Computed values

We ran HSE06@PBE on NaTaN₂ (R3̄m) (under biaxial strain of -2.4% in the (112̄0) plane, other dimensions fixed) and found that its calculated band gap is 2.18 eV.

We ran PET-MAD-S 1.6 (machine-learned potential) on GaAl₂PSb₂ (Cm) and found that its shear modulus (Hill average) is 34.31 GPa, its Young's modulus (Hill average) is 86.15 GPa, its Poisson's ratio (Hill average) is 0.256, its Vickers hardness (empirical estimate) is 5.180 GPa, its longitudinal speed of sound in a polycrystal is 4.962 km/s and its transverse speed of sound in a polycrystal is 2.843 km/s.